First-principles data

1. oxygen vacancy near the HfO₂/Si(001) interface, 1.1 Å into the amorphous HfO2 from interface 1, the upper (001) face of Si against HfO2, total charge 0, reaction: the O vacancy + H2 → 2 H on its cations: r²SCAN (remark: one path at one site in one model; the bonds that change differ from those named; more than one step, with one saddle converged; the reactants have a lower arrangement; not checked against measurements) activation energy of the forward reaction 0.54 eV
2. O vacancy near the interface of SiO₂ on Si-strained Si₀.₅Ge₀.₅(001), 0.1 Å into the amorphous SiO2 from interface 1, total charge +1, reaction: among the atoms of Si-H-Si, a step that breaks Si-H and forms Si-Si and O-H: HSE06 (remark: one path at one site in one model; a more direct path may be much lower; more than one step, with one saddle converged; not checked against measurements) activation energy of the forward reaction 1.86 eV, reverse activation energy 1.12 eV
3. Si3≡C• adatom over a second-layer C near the polar-face SiO₂/4H-SiC interface, 0.5 Å into the amorphous SiO2 from interface 1, the Si face, (0001), of 4H-SiC against SiO2, total charge 0, reaction: among the atoms of C• + H2O, a step that breaks Si-C and O-H and forms C-H: HSE06 (remark: one path at one site in one model; a more direct path may be much lower; the start is hardly a minimum; not checked against measurements) activation energy of the forward reaction 0.01 eV
4. threefold-coordinated Si atom with one dangling bond and three O neighbours, near the interface between SiO₂ and Si₀.₇₅Ge₀.₂₅(110) strained to the Si lattice, 4.3 Å into the amorphous SiO2 from interface 2, total charge 0, reaction: Si-Cl + H2O → Si-OH + HCl: r²SCAN (remark: one path at one site in one model; an end point may not be fully relaxed; not checked against measurements) activation energy of the forward reaction 1.01 eV, reverse activation energy 0.53 eV, energy of the final state relative to the initial state 0.47 eV
5. threefold-coordinated Ga atom with one dangling bond and three N neighbours, near the interface between SiO₂ and GaN(11̄00), 0.7 Å into the GaN from interface 2, total charge 0, reaction: Ga• + HF → Ga-F + H: RPBE (remark: one path at one site in one model; an end point may not be fully relaxed; more than one step, with one saddle converged; not checked against measurements) activation energy of the forward reaction 1.60 eV, reverse activation energy 0.40 eV